Computed values

F-terminated amorphous HfO2 (6.7 F nm⁻²), surface Hf atom (bonded to 5 O and F, and to F of the adsorbate; 3.4 Å below the adsorbate-free surface's top heavy atom) beside intact adsorbed CHF3, surface coverage 0.84 nm⁻² by HSE06 ΔSCF on r2SCAN+rVV10 geometries (remark: its lab check passed, but had no case like this; one small patch, and a learned potential made the glass; the surface is metastable, as it has a lower form; less sure for a transition metal in a compound) -> ΔEB(Hf 4f7/2) relative to the substrate line 0.78 eV
α-quartz SiO2 in #154, pair made of Ga at the Si position and As at the Si position, charge +1, spin 1/2, about C1 symmetry, nucleus: Si with 4 O at 1.59 to 1.70 Å, 1.7 Å from the atom with the most spin by PBEsol on HSE06 geometries (remark: HSE06, which gave the structure, may spread the hole too far) -> site spin magnetisation (Voronoi-cell integration) -0.009 electrons